Simulation summary

GaAlB4N6 (P3m1), Pb substituting for Al, 1 in 4; DFT (PBE); net spin moment of the cell 1 μB; largest spin moment on one atom 0.299 μB
Cd4Zn2S3Se3 (P3m1), neutral Cd vacancy (V_Cd) (site 3 of 4), 36-atom cell; DFT (PBE) (remark: doubtful); net spin moment of the cell 0.497 μB; largest spin moment on one atom 0.102 μB
CdZnSn2Sb4 (I-4), Ta replacing Sn (Ta_Sn) (site 2 of 2), 1 in 8; DFT (PBE); net spin moment of the cell 0.925 μB; largest spin moment on one atom 0.468 μB
LuScO2Br2 (P4mm), Te substituting for Br (8-fold site), 1 in 8; PBE+D3(BJ) (remark: doubtful); net spin moment of the cell 0.331 μB; largest spin moment on one atom 0.124 μB
SbPbBiO6 (P312), neutral Sb interstitial (Sb_i), 27-atom cell; rSCAN (remark: doubtful); net spin moment of the cell 0.000 μB; largest spin moment on one atom 0.000 μB
Cs2Ge2Br3I3 (Cm), neutral Br vacancy (V_Br) (next to 1 Ge), 30-atom cell; PBE+D3(BJ) (remark: doubtful); net spin moment of the cell 0.328 μB; largest spin moment on one atom 0.119 μB
TiSnO4 (Cmmm), vanadium replacing Ti, 1 in 4; DFT-LDA; net spin moment of the cell 1 μB; largest spin moment on one atom 0.878 μB
InGa2AlO6 (R3), neutral Al vacancy (V_Al), 40-atom cell; DFT (PBE); net spin moment of the cell 3 μB; largest spin moment on one atom 0.271 μB
Rb3AuO2 (R-3c), Cd replacing Au (Cd_Au), 1 in 4; PBE+D3(BJ) (remark: doubtful: the moment doesn't fit the electron count, so bands are partly filled on this k-mesh); net spin moment of the cell 0.556 μB; largest spin moment on one atom 0.143 μB
chalcopyrite magnesium silicon phosphide, In replacing Si (In_Si), 25% In; DFT (PBE) (remark: doubtful); net spin moment of the cell 0.368 μB; largest spin moment on one atom 0.042 μB
ScSi2TaO8 (I-4m2), Sb replacing Si (Sb_Si) (site 2 of 2), 1 in 6; r2SCAN meta-GGA; net spin moment of the cell 0.999 μB; largest spin moment on one atom 0.193 μB
ScAlB2N4 (Pm), neutral Al vacancy, 32-atom cell; DFT (PBEsol); net spin moment of the cell 1.024 μB; largest spin moment on one atom 0.197 μB